Computed values

We ran DFT-PBEsol on Sr2Ni2As2N (space group P-1) and found that its density of states within about 0.4 eV of the Fermi level is 0.611 states/eV per atom.

We ran DFT-PBEsol on FeSn2Y6(10-10) (space group P-62m) (7.0 Å thick film) and found that its mean distance to the nearest neighbour is 2.962 Å, its distance between the film's outermost nuclei is 5.208 Å and its shortest distance between two atoms is 2.800 Å.

We ran DFT-PBEsol on TiV3 (space group P4/nmm) and found that its elastic constant C33 is 219.3 GPa, its elastic constant C44 is 8.04 GPa and its Poisson's ratio (Hill average) is 0.430.

When neutral Mg on the La site (12-fold site) in Ag4La3Mg (space group P4/mmm) (pure-element reservoirs, 32-atom supercell) is calculated with DFT-r2SCAN (remark: doubtful: the cell's symmetry or starting geometry may have kept it from a lower structure), the defect formation energy is 0.19 eV.

When a neutral O vacancy (next to 1 Hf and 2 Ti) in HfO4Ti (space group Pnc2) (24-site supercell) is calculated with RS-DDH, the computed widest gap near the Fermi level is 3.195 eV and the computed gap between filled and empty levels is 1.640 eV. Experimentally, HfO4Ti (orthorhombic, Pbcn) has an optical gap of 3.42 eV (nanostructure, nanocrystalline sputtered film, allowed indirect transition, optical transmission).

We ran DFT-HSE06 on the (010) surface of BeCdSe2 (space group Pmc21) (7.0 Å film) and found that its computed band gap is 2.84 eV.

When the (001) surface of Sc2Ti2Sn2N (space group I4/mmm) (7.4 Å film) is calculated with DFT-HSE06, the computed band gap is 0.00 eV.

We ran DFT-HSE06 on neutral interstitial O in FeO6Rb2Se2 (space group R-3m) (44-site supercell) and found that its net spin moment of the cell is 18 μB and its largest spin moment on one atom is 3.862 μB.